* atomic F adsorbed on hydroxylated anatase TiO2(001), with 4.7 terminal OH per nm², coverage 0.78 per nm²: r2SCAN+rVV10 (remark: the real surface's reconstruction is left out) deformation energy of the surface 2.63 eV, interaction energy of the deformed adsorbate and surface -4.66 eV, nonlocal dispersion term of the adsorption energy -0.13 eV, zero-point energy change on adsorption 0.06 eV, highest harmonic wavenumber of the adsorbate 511 cm-1
* a-In–Ga–Zn–O with cation ratio In:Ga:Zn = 5:1:3, Zn atom (bonded to 4 O; 2.63 Å from the defect) at an O vacancy holding two H (charge 0; as two H on metals; the missing O was bonded to 3 In and 1 Zn; nearest metals In at 1.9 Å, In at 2.5 Å, In at 2.5 Å, Zn at 2.6 Å and In at 3.6 Å): DFT (r2SCAN) (remark: such values missed their lab check; a learned potential made the glass) quadrupole coupling C_Q of ⁶⁷Zn 30.1 MHz, field-gradient asymmetry η 0.85
* monoclinic InGaZnO₄ (space group P2/m, #10), vacancy on the indium sublattice (VIn), with its cations ordered, in its lowest form at each charge: HSEsol (remark: not checked against measurements) relaxation volume (charge -2, Fermi level at the valence band top) 1.5 Å³, relaxation volume (charge -2, Fermi level at the conduction band bottom) -5.8 Å³
* amorphous SiOₓ with x = 1.75 (modelled as Si40O70), reaction Si-O + HF → Si-F + H-O of one molecule with one Si-O bond, at one 1.63 Å bond picked as typical, with the attacked Si bonded to 3 O and 1 Si, and the leaving O to 2 Si at an angle of 147° to the bond, with the molecule beside it, before it reacts: r2SCAN+rVV10 (remark: the glass is a bond-switching model) Bader charge of the attacked Si 2.40 e, Bader charge of the leaving O -1.64 e, Bader charge of the molecule's F -0.80 e, Bader charge of the transferred H 0.76 e
* isolated slab with 8 metal-atom layers built from bulk ferroelectric Pca21 ZrO₂ in the (011) orientation, polar axis c, with 3 HF taken up on each face per 38 Å² cell: r2SCAN+rVV10 (remark: not checked against measurements) mean bond length in cation layer 1 (counted from the polarization's positive face) 2.100 Å, mean bond length in cation layer 2 (counted from the polarization's positive face) 2.138 Å, mean bond length in cation layer 3 (counted from the polarization's positive face) 2.139 Å, mean bond length in cation layer 4 (counted from the polarization's positive face) 2.134 Å, mean bond length in cation layer 5 (counted from the polarization's positive face) 2.131 Å, mean bond length in cation layer 6 (counted from the polarization's positive face) 2.137 Å
* amorphous HfO2 with 6.7 OH per nm², reaction [I]* + HfCl4 → Cl* + [I]HfCl3* at a full inhibitor layer of iodoethane (bound by EtI → C2H5* + I*; 1.7 per nm²), less one molecule per cell,, 1.19 nm² cell, gas at 10 Pa: transition-state theory on ωB97M-V//r2SCAN+rVV10 (remark: not checked against measurements; one patch of a glass that a learned potential made; with estimated vibrations) log10 of the rate constant of the reaction from the adsorbed state in s⁻¹ (250 °C) -8.7
* cerium-doped HfO₂ in the polar Pca2_1 phase, Ce on 6.25% of cation sites, (111) film at +2% biaxial strain, one quasi-random Hf30Ce2O64 cell: r2SCAN+rVV10 (remark: not checked against measurements) mean static permittivity (at fixed strain) 24.5, static permittivity normal to the film (at fixed strain) 22.9, mean optical permittivity 4.87, static permittivity along the long axis a (at fixed strain) 21.0, static permittivity along b (at fixed strain) 26.7, static permittivity along the polar axis c (at fixed strain) 25.9
* AgCdSb (space group F-43m): PBEsol + Boltzmann transport with electron-phonon scattering (remark: the same calculation in r2SCAN missed its lab check on Hall coefficients for a constant mean free path; without dispersion, so weakly bound layers or chains may lie too far apart; may not be converged) ordinary weak-field Hall coefficient at 295 K (negative if electron-like) 0.291 ×10⁻¹⁰ m³/C, phonon-limited Hall mobility at 295 K 1.2 cm²/(V s)
* alpha-quartz SiO₂ (space group P3₂21, #154), magnesium–phosphorus complex (MgSi–PSi), charge -1, C1 symmetry, atom: the defect's P, with 4 O as neighbours: DFT (r2SCAN) single-atom (Einstein) wavenumber (stiffest axis, with all other atoms held) 875 cm-1, single-atom (Einstein) wavenumber (middle axis, with all other atoms held) 707 cm-1, single-atom (Einstein) wavenumber (softest axis, with all other atoms held) 700 cm-1
* isolated slab with 3 metal-atom layers built from bulk ferroelectric Pca21 Hf₀.₅Zr₀.₅O₂ in the (010) orientation, polar axis c, Hf and Zr in alternate planes, bare: r2SCAN+rVV10 (remark: not checked against measurements) energy of the crystal that it was cut from relative to the bulk monoclinic (P21/c) phase 38.7 meV per cation
* EtCOOH adsorbed on bare Mo(110), coverage 0.89 per nm², intact: rev-vdW-DF2 (remark: the same calculation in r2SCAN+rVV10 missed its lab check) adsorption energy (negative if bound) -1.77 eV
* solution-phase reaction H₂O + Si(OSiH₃)₄ → SiH₃(OH) + Si(OH)(OSiH₃)₃ (solvent: water), undissociated molecules at 1 mol/L in pure water, no explicit solvent: ωB97M-V/C-PCM//B3LYP-D4 (remark: checked against only a few measurements) Gibbs energy of reaction at 25 °C 8.5 kJ/mol
* two-atom system of uncharged Hg and Pb in free space, lowest electronic state found, head-on collision, by centre-of-mass energy: scalar-relativistic CCSD(T) (remark: not checked against measurements) distance of closest approach (at 300 eV) 1.076 Å
* gas-phase negative ion formation via e⁻ + InF(OH) → In(OH)⁻ + F: PBE0-D3(BJ)//ωB97X-D3(BJ) (remark: not checked against measurements) thermochemical threshold energy at 0 K 2.68 eV
* Mo2C (space group Pbcn), r2SCAN structure, axes a < c < b: LAK + Boltzmann transport with a constant mean free path (remark: the same calculation in r2SCAN missed its lab check) ordinary weak-field Hall coefficient at 295 K (negative if electron-like) (field along a) -3.31 ×10⁻¹⁰ m³/C, ordinary weak-field Hall coefficient at 295 K (negative if electron-like) (field along b) 1.39 ×10⁻¹⁰ m³/C, ordinary weak-field Hall coefficient at 295 K (negative if electron-like) (field along c) -1.00 ×10⁻¹⁰ m³/C, ordinary weak-field Hall coefficient at 295 K (negative if electron-like) (averaged over directions) -0.976 ×10⁻¹⁰ m³/C
* CoSi (space group P213), randomly placed interstitial N atoms, 6.2 per 100 lattice sites: DFT-PBEsol (remark: run without spin, though such a defect may be magnetic) density of states at the Fermi level 0.33 states/(eV atom)
* the gas-phase reaction GaI3 + HF → GaFI2 + HI: ωB97M-V//PBE0-D3(BJ) (remark: not checked against measurements; the saddle lies below the separated products; the barrier from the reactants' complex may be much higher) activation enthalpy at 298 K (one step, from separated reactants) 34.5 kJ/mol, Gibbs energy of activation at 298 K and 1 bar (one step, from separated reactants) 74 kJ/mol, Gibbs energy of activation at 500 K and 1 bar (one step, from separated reactants) 101 kJ/mol, Gibbs energy of activation at 700 K and 1 bar (one step, from separated reactants) 128 kJ/mol
* H₂/Rh(211): RPBE//rev-vdW-DF2 (remark: the same calculation in rev-vdW-DF2 missed its lab check on binding energies) harmonic free energy of adsorption at 10 Pa (200 °C) 0.54 eV, harmonic free energy of adsorption at 10 Pa (300 °C) 0.72 eV, harmonic free energy of adsorption at 10 Pa (400 °C) 0.91 eV
* HF(a) → F(a) + H(a) dissociation step on the Ni/Si-terminated NiSi(111) facet: r2SCAN+rVV10//rev-vdW-DF2 (remark: the same calculation in rev-vdW-DF2 missed its lab check) activation barrier from the adsorbed reactant 0.13 eV, energy of the transition state relative to the gas-phase reactant -0.13 eV
* dissociative electron attachment to gas-phase SiF₃(OH) forming OH⁻ and SiF₃: r2SCAN-D4//ωB97X-D3(BJ) (remark: not checked against measurements) thermochemical threshold energy at 0 K 4.09 eV
* β-Si3N4(0001) with 6.0 OH and 6.0 NH per nm², ordered monolayer of the aminosilane C22H49NSi (O-H* + R-SiMe2(NMe2) → O-SiMe2R* + HNMe2, R = octadecyl), 2 molecules per nm², 1 per cell: rev-vdW-DF2 (remark: not checked against measurements) reaction energy per molecule (from the uncoated surface and the gas, negative if favourable) -2.14 eV, reaction energy per area (from the uncoated surface and the gas, negative if favourable) -4.3 eV/nm²
* B₂H₆(ads) on surface-fluorinated α-phase Al₂O₃(0001) with 15.3 bridging F per 100 Å², coverage 0.73 per nm², intact: r2SCAN+rVV10 (remark: not checked against measurements) adsorption energy (negative if bound) -0.21 eV
* InCp adsorbed on bare bixbyite In2O3(111), coverage 0.56 per nm², intact: RPBE-D3//r2SCAN+rVV10 (remark: not checked against measurements; partly dissociated, with a bond stretched by over 18%; electrons probably enter the slab's conduction band, so it's sensitive to the cell and method; a lower structure may have been missed) adsorption energy (negative if bound) -0.98 eV
* gas-phase reaction Li(NEtMe) → Li + NEtMe: a collision-limit estimate on r2SCAN-D4//PBE0-D3(BJ) (remark: not checked against measurements) log10 of an upper bound on the high-pressure rate constant in s⁻¹ (200 °C) -7.7, log10 of an upper bound on the high-pressure rate constant in s⁻¹ (300 °C) -3.5, log10 of an upper bound on the high-pressure rate constant in s⁻¹ (400 °C) -0.6
* polar orthorhombic (Pca21) HfO₂ with Sr on 3.12% of the cation sites and compensating vacancies on 1.56% of the O sites, (001) film at -2% biaxial strain, one quasi-random Hf31SrO63 cell, uniform polarization reversal through the tetragonal structure: DFT (r2SCAN) (remark: the same calculation in r2SCAN+rVV10 missed its lab check; the tetragonal structure is distorted; real films switch at far lower fields) intrinsic coercive field from the path's steepest slope (forward) 23.7 MV/cm, intrinsic coercive field from the path's steepest slope (backward) 13.4 MV/cm
* a-GaZnO (Ga:Zn = 1:2), O atom (bonded to 1 Ga and 3 Zn at 1.85 to 2.06 Å), defect-free, quenched sample 2: HSE06 on r2SCAN geometries (remark: such values missed their lab check; a learned potential made the glass) quadrupole coupling C_Q of ¹⁷O -3.84 MHz
* gas-phase negative ion formation via e⁻ + BiOF → BiF⁻ + O: PBE0-D3(BJ)//ωB97X-D3(BJ) (remark: not checked against measurements) thermochemical threshold energy at 0 K 2.03 eV
* Si(110) with H termination away from the reaction site, reaction AsH2C(CH3)3(g) → AsHC(CH3)3* + H* (dissociative adsorption) at two top atoms that surface each other across a trough (bare Si and bare Si), 1.25 nm² cell: r2SCAN+rVV10 (remark: the saddle covers only part of the step) As-Si distance at the transition state (a bond that the reaction forms) 2.83 Å, H-Si distance at the transition state (a bond that the reaction forms) 3.17 Å, As-H distance at the transition state (a bond that the reaction breaks) 1.51 Å, lower bound on the transition state's imaginary frequency 45 cm-1
* NH2 adsorbed on Ru/Si-terminated CsCl-type RuSi(110): optB88-vdW//rev-vdW-DF2 (remark: the same calculation in rev-vdW-DF2 missed its lab check) formation energy (against NH3(g) and H2(g)) -0.36 eV
* disordered RuO₂ on Ru(0001) with an OH density of 3.8 nm⁻² (ruthenium native-oxide model), reaction [C2H3O2]* + Ru(tmm)(CO)3 → [C2H3O2]Ru(tmm)(CO)2* + CO (Ru(tmm)(CO)3 = tricarbonyl(trimethylenemethane)ruthenium) at a full inhibitor layer of acetic acid (bound by AcOH + OH* → C2H3O2* + H2O; 3.8 per nm²), 1.57 nm² cell: rev-vdW-DF2//r2SCAN+rVV10 (remark: not checked against measurements; an unconfirmed saddle; its electronic state is in doubt; one patch of a glass that a learned potential made) transition-state energy (relative to the separated reactants) 1.26 eV, activation barrier (from the adsorbed state) 2.00 eV
* the gas-phase reaction GaMe2(acac) → GaMe2 + acac, acac: acetylacetonato: PBE0-D3(BJ) (remark: not checked against measurements) bond dissociation enthalpy at 298 K 444.2 kJ/mol, reaction entropy at 298 K and 1 bar 211 J/(mol K)
* gas-phase unimolecular decomposition of the ZnCl(NC₄H₈) cation to Zn(NC₄H₈) + Cl⁺, ligand: pyrrolidino: ωB97M-V//ωB97X-D3(BJ) (remark: not checked against measurements) dissociation energy at 0 K 10.02 eV